Computed values

Task: estimate the PET-OMAD-S (machine-learned potential) result for chalcopyrite-type NaPN2 ((001) plane strained biaxially by +1.5%).
Answer: E(ε) − E(0) 2.966 meV per atom and mean in-plane stress σ∥ (positive = tensile) 2.987 GPa

Q: What does PBEsol give for TiMoSiC (space group P63mc)?
A: The B0 is 210 GPa.